* free film of layered hexagonal (P63/mmc) GaN, unpassivated, estimated from bulk and surface energies only: LDA on r2SCAN+rVV10 geometries (remark: the same calculation in r2SCAN+rVV10 missed its lab check; rough under about 2 nm) thickness below which it is more stable than the wurtzite (P63mc) phase (at that phase's density) 0.81 nm
* O-site vacancy near the SiO<sub>2</sub> (nitrided)/SiC (4H, polar faces) interface, 5.6 Å into the amorphous SiO2 from interface 1, the Si face, (0001), of 4H-SiC against nitrided SiO2, total charge 0, reaction: Si-Si + H2O → Si-OH + H-Si: r2SCAN (remark: one path at one site in one model; may include a change elsewhere in the stack; only H's modes are counted, with one too many at the saddle; not checked against measurements) ZPE correction to E<sub>a</sub>,fwd with ordinary hydrogen (protium) -0.036 eV, ZPE(TS) − ZPE(initial state), D isotope -0.025 eV, ZPE correction to the reverse activation energy (H) 0.041 eV, ZPVE correction to the reverse reaction barrier with D 0.029 eV, ΔZPE of reaction for H -0.077 eV, ΔE<sub>ZPE</sub> (reaction, D) -0.055 eV
* V_O + N near the interface of m-HfO<sub>2</sub>(001) on amorphous SiO<sub>2</sub>, interface 1, 1.5 Å deep in the monoclinic HfO<sub>2</sub>: HSE06 (remark: one site in one model; the defect moves or rebonds away from this site; includes a wider rearrangement of the stack; this method missed its lab check) E<sub>t</sub> − E<sub>V</sub> (+5/+3, m-HfO<sub>2</sub>) 0.62 eV, E<sub>t</sub> − E<sub>V</sub> (+3/+2, m-HfO<sub>2</sub>) 1.16 eV
* gas-phase abstraction Nb((CH3)3CN)(N(CH3)2)3 + CH3 → Nb(CH3C(CH2)(CH3)N)(N(CH3)2)3 + CH4: ωB97M-V//ωB97X-D3(BJ) (remark: this method missed its lab check on activation energies) activation enthalpy at 298 K relative to the separated reactants on the doublet surface 53.3 kJ mol⁻¹
* zinc-blende InP, substitutional C impurity at the In site, neutral defect with 1 unpaired electron, carbon relaxed off-center: HSE06 (partly with r2SCAN force constants) + T-matrix (remark: not checked against measurements; leaves out scattering by the defect's spin or reorientation) ν<sub>res</sub>, lowest resonant scattering frequency of phonons, sharp or broad, from phase shifts 3.1 THz
* cubic diamond (C), substitutional W, charge state -1, 1 unpaired electron, free-carrier scattering neglected: HSE06 (partly with r2SCAN force constants) + T-matrix and Boltzmann transport (remark: the same calculation in r2SCAN missed its lab check on dopants that give free carriers; leaves out scattering by the defect's spin or reorientation; rough, as its electronic state depends on the k-points; the force constants are rough) concentration of defects at which the phonon thermal conductivity at room temperature falls by 10% 9.3e+17 cm^-3, concentration of defects at which the phonon thermal conductivity at room temperature falls by 50% 1.3e+19 cm^-3
* RuH(PF<sub>3</sub>)<sub>2</sub>* dissociation to Ru(PF<sub>3</sub>)<sub>2</sub>* + H* on the RuAl(110) surface exposing both Al and Ru: harmonic transition-state theory on r2SCAN+rVV10//rev-vdW-DF2 (remark: the same calculation in rev-vdW-DF2 missed its lab check on barriers; the saddle has no imaginary mode on a rigid slab; the slab's lower magnetic state isn't used) log₁₀ of the forward rate constant k<sub>f</sub> (s⁻¹) at 200 °C 12.6, log₁₀ of the forward rate constant k<sub>f</sub> (s⁻¹) at 300 °C 12.6, log₁₀ of the forward rate constant k<sub>f</sub> (s⁻¹) at 400 °C 12.6
* S substituted on the Cu sublattice at the Al-terminated θ-CuAl<sub>2</sub>(001) ‖ O-terminated α-quartz SiO<sub>2</sub>(0001) coincidence interface, solute in place of Cu, 1.1 Å away from the interface plane, areal density one solute per 1.08 nm², 3:5 cell matching, rotation angle 15°, SiO<sub>2</sub> in-plane strains of 3.5% and -0.4%: r2SCAN (remark: not checked against measurements; an idealized interface, with no sites tried inside the SiO2; the partner has distorted) segregation energy from its most stable form, off the lattice sites beside an empty Cu site, in bulk CuAl2 (negative if bound) -2.11 eV
* 4H-SiC in P6<sub>3</sub>mc, hexagonal, Ga-vacancy pair (Ga<sub>Si</sub>–Vac<sub>C</sub>), 4H polytype, charge 0, spin 1/2, on the hexagonal site of Si and the quasi-cubic site of C, about Cs symmetry, nucleus: C with 4 Si at 1.87 to 1.89 Å, 1.87 Å from the atom with the most spin, mean of 2 alike: PBEsol on HSE06 geometries isotropic ¹³C hyperfine coupling constant 23.4 MHz, dipolar ¹³C hyperfine coupling constant T (A∥ = a<sub>iso</sub> + 2T) 3.17 MHz, Voronoi spin population of the atom 0.038 electrons
* the aqueous cleavage of the Si-H bond of Si(SiH3)3-H (a cluster model of silicon) by F⁻, no further explicit waters, etchant at 1 mol/L, associative path: DLPNO-CCSD(T)/CBS//B3LYP-D4 plus ωB97M-V/SMD solvation (remark: this method missed its lab check; rough, as its top isn't a saddle; with so few waters the barrier may be far off) largest free energy barrier at 25 °C measured from the reactants or any preceding minimum 92.5 kJ mol⁻¹, lg(k/s⁻¹) per bond from Eyring theory at 25 °C and c(etchant) = 1 mol/L -3.4
* Si<sub>2</sub>Cl<sub>6</sub>(ads) → SiCl<sub>2</sub>SiCl<sub>3</sub>(ads) + Cl(ads) on CoSi<sub>2</sub>(111) (Si termination, Co precoverage 5.4 nm⁻²), in-plane cell area 1.12 nm²: rev-vdW-DF2 (remark: this method missed its lab check on clean surfaces' barriers; the saddle is mainly another motion than the bond's breaking) activation energy from the adsorbed reactant 0.05 eV, E<sub>a</sub>,app (from the gas-phase reactant) -1.11 eV
* Ga_As point defect near the interface of a coherent In<sub>0.5</sub>Ga<sub>0.5</sub>As epilayer on InP(001), in the In<sub>0.5</sub>Ga<sub>0.5</sub>As, 9.6 Å away from interface 2, site bonded to 2 gallium and 2 indium atoms: HSE06 (remark: one site in one model) total spin magnetic moment (q = -1) 1 μB, nearest-neighbour distance of the Ga atom (Ga–Ga), q = -1 2.415 Å, IAO atomic charge of Ga for the defect in charge state -1 -0.33 e, highest Hirshfeld atomic spin density, on Ga, q = -1 0.23 μB